{"compound": "BaSrCu₃O₅", "space_group": "Amm2, No. 38", "system": "-3% biaxial strain in the (001) plane, other dimensions held", "method": "MACE-MPA-0 (machine-learned potential)", "lowest q = 0 optical phonon frequency ν_opt (minus sign if imaginary) [1/cm]": 50.39}
{"compound": "AlBN₂", "space_group": "R3m, No. 160", "system": "-0.75% uniaxial strain along [0001]", "method": "GGA-PBEsol", "remark": "without LO-TO splitting", "ω_max(Γ) [1/cm]": 1165}